With DFT-PBEsol, we obtain for a $\mathrm{As_{Sb}}$[0] center in As1 Ca2 Rb2 Sb1 (No. 99) (biaxially strained by +1.5% in the (001) plane, cell of 24 atoms) a mean radial displacement of the defect's first coordination shell (positive outward) of -0.072 angstrom and a maximum host-atom displacement of 0.237 angstrom.